Simulation summary

| compound | symmetry | case | method | result |
|---|---|---|---|---|
| LaCuSb2O7Cl | P4/mmm | at 3 GPa | PBEsol+DMFT | max. long-lived d moment (PM state) 0.873 μB; largest instantaneous d-shell moment m_inst 0.952 μB; mass enhancement m*/m 2.084 |
| Gd3AlO | P-4m2 | at 6 GPa | HSE12s | magnetic moment 0.00 Bohr magnetons per atom |
| MoRu8 | I4/mmm | - | DFT-PBEsol | average volume per atom 13.6 Å3/atom |
| NbTiLu2O7 | #63 | - | EV93 | maximum site-projected spin moment 0.937 μB |
| MoWAs2Br2 | #156 | under biaxial strain of +2% in the (0001) plane | GW (G0W0 from PBEsol) | theoretical energy band gap 0.79 eV |
| CoFe6Ge | #123 | - | DFT-PBEsol | E_form -0.07 eV atom⁻¹ |
| AlCoFe6 | #123 | - | EAM (force field) | lowest ω_opt(Γ) (< 0 if imaginary) 122.9 cm-1 |
| NiFePt2Co6 | #38 | - | PBEsol+DMFT | max. long-lived d moment (PM state) 2.184 μB; largest instantaneous d-shell moment m_inst 2.587 μB |
| Ruddlesden-Popper SnBa2O4 | #139 | - | DFT-PBEsol | isotropic shear modulus μ (Hill approximation) 54.57 GPa; Young's modulus E in the Hill approximation 140.4 GPa; elastic constant C11 194.9 GPa; elastic constant C12 53.21 GPa; elastic constant C13 72.21 GPa |
| monoclinic Cu2SiS3 | #9 | - | hybrid DFT (HSE06) | average volume per atom 17.7 Å3/atom |
| Ge3AsO4F3 | #146 | pressurized to 2 GPa | DFT-PBEsol | theoretical minimum direct energy gap 3.539 eV |
| Sr2TeI2 | #166 | - | PBEsol+D3(BJ) | hole conductivity effective mass (directional harmonic mean) 0.520 mₑ; isotropic shear modulus μ (Hill approximation) 11.17 GPa; Young's modulus E in the Hill approximation 28.60 GPa; elastic constant C11 40.34 GPa; elastic constant C12 11.96 GPa |
| TlZnAgPd | #216 | - | hybrid DFT (HSE06) | elastic constant C44 20.12 GPa; polycrystalline Poisson's ratio ν (Hill average) 0.450 |
| Hg3SnS4 | #215 | - | hybrid DFT (HSE06) | average volume per atom 27.8 Å3/atom |
| Ni4PdCo | #12 | under uniaxial strain of -3% in the [100] direction | DFT-PBEsol | electronic density of states near the Fermi level (within about 0.2 eV) 1.387 states/eV per atom; spin polarization P close to the Fermi level -76.74 %; maximum site-projected spin moment 1.815 μB; ΔE vs. the undeformed cell 5.389 meV atom⁻¹; longitudinal stress in uniaxial tension (+) or compression (−) -4.697 GPa |
| Al3Ir7 | #12 | at the lattice parameters of Pt7Al3 | DFT (LDA) | electronic density of states near the Fermi level (within about 0.2 eV) 0.722 states/eV per atom |